Calculated properties

WMo₂ (space group Fmmm, No. 69)
functional: r²SCAN
density of states within about 0.2 eV of the Fermi energy: 0.491 states/eV per atom
⟨vF⟩: 8.007 10⁵ m/s

TiCuSn (space group P6₃mc, No. 186), +3% shear strain between [1-100] and [11-20]
functional: PBE
density of states within about 0.2 eV of the Fermi energy: 0.520 states/eV per atom